First-principles data

[LAK] ordered Hf0.5Ti0.5O2 (space group Pnc2), under biaxial strain of -1.2% in the (001) plane: directional harmonic mean hole mass ⟨1/m_h*⟩⁻¹ = 1.380 m0
[PBEsol] Ge3Ni2Pt2Si (space group Pm), uniaxial strain ∥ [001]: +1%: mean atomic volume = 14.4 Å^3/atom